Cr₄WHf (space group F4̄3m, #216), neutral vacancy on the W sublattice, 24 atoms per supercell; LDA; density of states within about 0.4 eV of the Fermi level: 0.929 states/eV per atom
Mg2PbS3 (space group P-3m1), (11-20) surface, 5.7 Å film; HSE06; calculated band gap: 0.87 eV
TiSTe (space group P2/m, #10), Te-site I, 1/8 substitution; LDA; density of states within about 0.4 eV of the Fermi level: 0.498 states/eV per atom
ZnFe₂Hf₂ (space group P4/mbm, #127), neutral vacancy on the Zn sublattice, 30-atom supercell, referenced to the pure elements; PET-OMat-S (machine-learned potential); defect formation energy: 2.42 eV
PdSrF₆ (space group R3̄, #148), neutral H interstitial defect, 32-atom supercell, referenced to the pure elements; PBEsol; defect formation energy: -0.81 eV
CrTi2NbN4 (space group R3m), neutral N interstitial, 32-atom cell; PBEsol+DMFT; largest lasting moment of a d shell in the paramagnet: 2.490 μB; largest instantaneous moment of a d shell: 2.820 μB
NiSnO3 (space group R3c), Cu substituting for Ni, 1 in 8; HSE06; calculated gap between filled and empty levels: 2.480 eV; net spin moment of the cell: 1 μB; largest spin moment on one atom: 1.699 μB
Ta₂ZrMgO₈ (space group P2, #3), neutral vacancy on the O sublattice (site 4 of 4), 24 atoms per supercell; r2SCAN; calculated widest gap near the Fermi level: 2.824 eV; calculated gap between filled and empty levels: 1.386 eV
Ni₅Pt₄ (space group I4/mmm, #139), (100) facet, film 7.8 angstroms in thickness; HSEsol (remark: doubtful: it includes the strain energy of another functional's geometry); surface energy: 1.97 J/m²
Si₆CGe₅ (space group Pm, #6); PBEsol; density of states within about 0.4 eV of the Fermi level: 0.100 states/eV per atom
NiFeTe, Fe-site Mn in a sheet, 1/8 substitution; HSE06 (remark: doubtful: the cells may differ in a second way, such as a distortion that only some of them made, so their differences needn't come from the stated change); density of states within about 0.4 eV of the Fermi level: 0.188 states/eV per atom; spin polarisation near the Fermi level: -3.87 %; net spin moment of the cell: 31.72 μB
PtAg₃Ta (space group Cm, #8); PBEsol; energy of formation: -0.02 eV per atom